Computed values

Crystal & Space group & Case & Theory & Result \\
\hline
tetragonal Ta₂V₂GeSi & P4mm & niobium at the tantalum position (Nb(Ta)) (next to 4 Ge and 1 Si), 1 in 8 & hybrid DFT (HSE06) & density of electronic states g(E) within roughly 0.4 eV on either side of the Fermi level 0.397 states/eV per atom \\
tetragonal ZrTiCo₂Ni₁₂ & I4/mmm & - & EAM (force field) & Debye characteristic temperature from elastic data 412.4 K \\